Simulation summary

* amorphous Si3N4 with 4.3 NH2 and 4.3 NH per nm², etch step (*N)3Si(OH) + H2O(g) → (*N)2Si(OH)2 + *NH (H2O breaking the Si-N back bond, with a neighbouring group of the surface as the proton's relay), at the Si that starts bonded to O at 1.65, N at 1.74, N at 1.75 and N at 1.77 Å, whose 1.75 Å bond breaks, 1.16 nm² cell: RPBE//r2SCAN+rVV10 (remark: r2SCAN+rVV10 missed its lab check on barriers; its edge-sharing tetrahedra may be unusually reactive; one patch of a glass that a learned potential made; one site of one small amorphous model; the surface is metastable, as it has a lower form) barrier height ΔE‡ above the adsorbed pre-reaction complex 2.36 eV, transition-state energy relative to the separated reactants 2.20 eV, back-reaction barrier 2.18 eV
* atomic Cl adsorbed on Ni/Si-terminated NiSi(111) precovered with 1.9 (Cp) per nm², periodic surface cell of 1.54 square nanometres: r2SCAN+rVV10//rev-vdW-DF2 (remark: the same calculation in rev-vdW-DF2 missed its lab check on clean surfaces) adsorption energy E_ads (negative = bound) -4.12 eV
* Hf0.5Zr0.5O2 (polar orthorhombic Pca2₁) doped with Ca on 3.12% of the cation sublattice and charge-balanced by vacancies on 1.56% of O sites, (001) film, +1% epitaxial strain, one Zr16Hf15CaO63 SQS supercell: r2SCAN+rVV10 (remark: not checked against measurements) lattice parameter a 5.306 Å, cell length b 5.095 Å, unit-cell dimension along the c axis 5.053 Å
* dissociation of adsorbed CH3CH2CH2 into CH3CHCH2* and H* on Al-terminated Al3Ta(110): RPBE//rev-vdW-DF2 activation barrier relative to the adsorbed reactant 1.12 eV
* gaseous GaMe2(CH2tBu), name: dimethyl(neopentyl)gallium: ωB97M-V//ωB97X-D3(BJ) (remark: the ion is at best metastable) gallium 4p content of the orbital containing the added electron in the relaxed negative ion 51 %, gallium 4s content of the orbital containing the added electron in the relaxed negative ion 15 %, hydrogen 1s content of the orbital containing the added electron in the relaxed negative ion 9 %, carbon 2p content of the orbital containing the added electron in the relaxed negative ion 9 %, carbon 2s content of the orbital containing the added electron in the relaxed negative ion 4 %, excess-electron orbital weight outside the occupied free-atom shells (relaxed anion) 13 %
* anatase TiO2 with 3 Ti replaced by Sc plus 1 Sc interstitial per 16 f.u., energetically preferred among sampled configurations, mechanically free, P1 structure: r2SCAN+rVV10 (remark: not checked against measurements) average bond length d_av of Ti 1.943 Å, effective coordination number (ECN) of titanium 5.6, average bond length d_av of Sc 2.062 Å, effective coordination number (ECN) of scandium 5.7
* Cl occupying the oxygen site in amorphous 10:1:1 In-Ga-Zn oxide, at an O site originally bonded to In at 2.08 Å, Zn at 2.09 Å, In at 2.11 Å, In at 2.52 Å, Fermi level at the conduction band minimum, against ½Cl2 and ½O2: DFT-r2SCAN (remark: a learned potential made the glass; not checked against measurements; one site in one model; may include the glass's own relaxation) formation energy of the defect in the +1 charge state 0.65 eV
* Si4O5N2 glass, reaction Si-N + H2O → Si-OH + H-N of one molecule with one Si-N bond, at one 1.75 Å bond picked for a low transition state, with the attacked Si bonded to 2 O and 2 N, and the leaving N to 3 Si at angles of 115° and 129° to the bond, at the transition state: r2SCAN+rVV10 (remark: a learned potential made the glass; the attacked bond doesn't fully break) Bader charge on Si at the site of attack 3.19 e, Bader charge q(N) of the leaving atom -2.18 e, QTAIM charge of the molecule's O atom -1.37 e, Bader charge on the transferred H atom 0.58 e